Q: What does DFT-PBEsol give for half-Heusler LuNiSb [F-43m, cubic]?
A: The theoretical band gap is 0.20 eV.

Q: What does SevenNet-l3i5 (machine-learned potential) give for Pb2CGe [R3m, rhombohedral]?
A: The elastic constant C11 is 105.2 GPa, the elastic constant C12 is 18.08 GPa, the elastic constant C13 is -8.81 GPa, the elastic constant C33 is 40.94 GPa and the elastic constant C44 is -1.48 GPa.